DFT results

Formula, Space group, Case, Theory, Result
orthorhombic Au8Hf2Zn(010) slab, "Immm, No. 71", 9.8 Å thick, r2SCAN meta-GGA, average nearest-neighbor distance 2.706 Å; film thickness (nucleus to nucleus) 9.580 Å; smallest interatomic separation 2.463 Å
RuAsTe, P21/c, "(001) surface, 5.9 Å film", r2SCAN meta-GGA, average nearest-neighbor distance 2.432 Å; film thickness (nucleus to nucleus) 4.107 Å; smallest interatomic separation 2.355 Å
ZnGeN2, I-42d, "(110) surface, 6.4 Å film", HSE06 hybrid DFT, average nearest-neighbor distance 1.838 Å; film thickness (nucleus to nucleus) 5.238 Å; smallest interatomic separation 1.739 Å
BiFr3, -, "(110) slab, ~10 Å thick, outermost Fr replaced by Na", DFT (PBEsol), average nearest-neighbor distance 3.712 Å; vertical height h between the lowest and highest atoms 6.889 Å; shortest interatomic distance between a substituted site and the remainder of the film 3.690 Å